Task: estimate the r2SCAN result for antiperovskite Sc3InN (partner: Ag(001), face: (1 0 0)).
Answer: work of adhesion Wad on Ag(001) (r2SCAN) 1.64 J m-2